Calculated properties

formula  space group  case  method  remark  result
gas-phase dissociative electron attachment e⁻ + Co(C2Me2)(CO)2(NO) → Co(C2Me2)(CO)(NO)⁻ + CO  -  C2Me2: 2-butyne  PBE0-D3(BJ)//ωB97X-D3(BJ)  not checked against measurements; the double hybrid and the other functionals disagree  thermodynamic threshold energy at 0 K 0.02 eV
MoF5 + SiI3 → MoF4 + SiFI3 reaction with all species adsorbed on Si-terminated Mo5Si3(110)  -  -  harmonic transition-state theory on rev-vdW-DF2  this method missed its lab check on barriers; a lower minimum than the products' lies just after the saddle  log10 of the reverse rate coefficient in s⁻¹ per surface site at 300 °C, for unit coverages of the reacting species 13.1
Ru  P63/mmc, No. 194  defect pair of copper and off-center fluorine, each replacing one ruthenium atom,, 96-site supercell  r²SCAN  -  pair separation r(Cu–F) for the most stable structure identified 2.23 angstrom
amorphous InGaZnO$_4$ with a surface OH density of 6.9 nm⁻²  -  band of the O-H stretch of OH bonded to Ga and In (2 modes per cell) at the reacting site before the step O-H* + O-AlCl2* → (O)2AlCl* + HCl (earlier: AlCl3 monomer binds at O-H and loses Cl as HCl), cell covering 1.2 square nanometres  PBEsol  not checked against measurements; one small patch, and a learned potential made the glass; other bonds also changed, which the equation doesn't show; rough, from few k-points  in-plane IR intensity per cell (x + y) 77 km/mol
HCOOH* → HCOO* + H* on Rh(111) at an hfac precoverage of 1.3 nm⁻²  -  1.57 nm² cell, hfac: hexafluoroacetylacetonate  r2SCAN+rVV10//rev-vdW-DF2  not checked against measurements; the slab's lower magnetic state isn't used  ΔE of reaction with adsorbates at infinite separation -0.70 eV
a-Ga-Zn-O (cation ratio Ga:Zn = 1:5)  -  O atom (bonded to 4 Zn; 2.59 Å from the defect) at an O vacancy holding one H (charge -1; as H on metal; the missing O was bonded to 2 Ga and 1 Zn; nearest metals Ga at 1.4 Å, Ga at 1.6 Å, Zn at 1.7 Å, Zn at 3.2 Å and Zn at 3.3 Å)  r²SCAN  not checked against measurements; a learned potential made the glass; it may ionize in a larger cell; metals trap two of the electrons, and in HSE06 such forms are almost never as stable as charge +1; without the cell's charged background, about 0.2 eV higher per unit of positive charge; with the core hole its sign may differ  initial-state O 1s binding energy relative to the average for oxygen in the defect-free film -0.02 eV; O 1s binding energy shift without final-state effects, relative to the same atom in the absence of the defect -0.12 eV
Si(100)-(2×1), with one H on each dimer atom  -  band of the skeletal bend at N bonded to two C and Mo (mixed with the skeletal bend at Mo bonded to three N and Si; Mo-N stretch of N bonded to two C and Mo; one mode per cell) at the reacting site after the step Si-H* + Mo(NtBu)2(NMe2)2 → Si-Mo(NtBu)2(NMe2)* + HNMe2, 1.2 nm² cell  rev-vdW-DF2  not checked against measurements; the product may have lower forms; less sure, as it couples to atoms that were held  absolute IR intensity A per cell (E-field perpendicular to the surface) 0.0 km/mol
Si3H8 adsorbed on Si-terminated C54-TiSi2(111) precovered with 3.9 (Cp) per nm²  -  1.82 nm² of surface per periodic cell  rev-vdW-DF2  this method missed its lab check on clean surfaces; it may split as it lands; an adsorbed state may be short-lived; the layer has a lower arrangement that the search missed; the clean surface's cell may differ in width; it binds differently on the clean surface  ΔE$_{ads}$ relative to the clean surface (positive = weaker adsorption) 0.35 eV
gas-phase dissociative ionization e⁻ + RhCp(CO)(thf) → RhCp(thf)⁺ + CO + 2 e⁻  -  thf: tetrahydrofuran  PBE0-D3(BJ)//ωB97X-D3(BJ)  not checked against measurements  thermodynamic threshold energy at 0 K 7.74 eV
Mg substituting for Ni at the Σ3 (111)[1-10] symmetric tilt grain boundary in CsCl-type NiAl  -  substituting for Ni 2.6 Å from the boundary plane, one solute atom per 0.57 nm²  r²SCAN  not checked against measurements  impurity segregation energy with respect to a substitutional lattice site in bulk NiAl (negative if bound) -0.32 eV
As substituting for Si at the coincidence interface of tetragonal MoSi2(110) with TiN(001)  -  one solute atom per 1.06 nm², matched at 6:12 surface cells, rotated by 1.7°, TiN strained by 2.7% and -3.8%  r²SCAN  not checked against measurements; an idealized interface, with no sites tried inside the TiN  segregation energy at the TiN fracture surface relative to substitutional solute in bulk MoSi$_2$ (negative if favourable) 0.30 eV
tetragonal W$_2$N  I4$_1$/amd, no. 141  Mn substituting for N (Mn$_{N}$)  r²SCAN  not checked against measurements; the host's order may not be its lowest; the ideal crystal is unstable in this method  dissolution energy of Mn with bulk Mn and N$_2$ as reference states 5.20 eV